DFT results

crystal, space group, case, method, result
AgGa₂BiTe₂, No. 119, -, DFT (PBEsol), bulk modulus B0 45 GPa
In₂Al₂SeTe₃, No. 156, -, rVV10, lowest zone-centre optic mode frequency (negative when imaginary) 17.28 cm-1
Al2ZrN2, R-3m, on the lattice of Sc2ZrN2, rVV10, lowest zone-centre optic mode frequency (negative when imaginary) 92.83 cm-1
MgRuO₄, No. 30, under biaxial strain of +1.6% in the (001) plane, r2SCAN-L, average volume per atom 10.7 Å^3/atom
Cu₂HgGeS₂Se₂, No. 5, -, r2SCAN0, average volume per atom 21.4 Å^3/atom
Sc₂InN₃, No. 47, -, DFT (PBEsol), average volume per atom 11.7 Å^3/atom
BaLaS₂F, No. 129, -, HSE06 hybrid DFT, lowest zone-centre optic mode frequency (negative when imaginary) 15.51 cm-1
Cs₄PI, No. 166, -, DFT (PBEsol), formation energy from the elements -0.70 eV/atom